Computed values

Formula & Case & Theory & Remark & Result \\
\hline
low-cristobalite SiO$_2$(101) (single-silanol coverage: 4.9 nm⁻²) & band of the symmetric Si-O stretch of O bonded to C and Si (mixed with the skeletal bend at Si bonded to C and three O; one mode per cell) at the reacting site after the step O-H* + Si(nPr)(OMe)3 → O-Si(nPr)(OMe)2* + MeOH, cell covering 1.6 square nanometres & rev-vdW-DF2 & not checked against measurements; the product may have lower forms & out-of-plane IR intensity per cell 23 km/mol \\
Ag solute at a Σ17 [001](410) symmetric tilt GB in fcc Cu & one impurity atom per 0.79 nm² & r2SCAN & not checked against measurements & surface segregation energy from a substitutional site in bulk Cu, solute at its most stable site on either fracture surface (negative if bound) -0.86 eV \\